Calculated properties

Q: What does r2SCAN meta-GGA give for Au4Cu4Pd3 (Immm, No. 71)?
A: The states at Fermi level with spin-orbit coupling is 0.33 per eV per atom.

Q: What does r2SCAN meta-GGA give for LuPtSi (Pnma)?
A: The states at Fermi level with spin-orbit coupling is 0.35 per eV per atom and the cohesive energy with spin-orbit coupling is 5.93 eV/atom.

Q: What does r2SCAN+U give for A-site-ordered perovskite Mn4Cu3YbO12?
A: The states at Fermi level with spin-orbit coupling is 0.35 per eV per atom.

Q: What does r2SCAN meta-GGA give for AuZrHf (P4/mmm, No. 123)?
A: The states at Fermi level with spin-orbit coupling is 0.35 per eV per atom.

Task: estimate the r2SCAN meta-GGA result for Ir2Al5 (Cccm).
Answer: states at Fermi level with spin-orbit coupling 0.23 per eV per atom and cohesive energy with spin-orbit coupling 5.13 eV/atom

Task: estimate the r2SCAN meta-GGA result for ScHfFeNi (P4mm).
Answer: states at Fermi level with spin-orbit coupling 0.47 per eV per atom and cohesive energy with spin-orbit coupling 5.06 eV/atom

Q: What does r2SCAN meta-GGA give for In4Ir2Sc5 (Pbam, No. 55)?
A: The states at Fermi level with spin-orbit coupling is 0.44 per eV per atom.

Q: What does r2SCAN meta-GGA give for Y6Au2S (P21/c)?
A: The states at Fermi level with spin-orbit coupling is 0.74 per eV per atom.